{"formula": "TaBiBa2O6", "sg": "No. 148", "xc": "PBE", "remark": "doubtful", "hole effective mass (harmonic mean over directions) [m_e]": 0.417}